DFT results

Ag2CaSnTe4 [I-42m, No. 121] by PBEsol => mean atomic volume 35 Å³ per atom
Al3Fe2 [I4/mmm, No. 139] by rMS-RPBEl => largest atomic spin magnetic moment 0.000 μB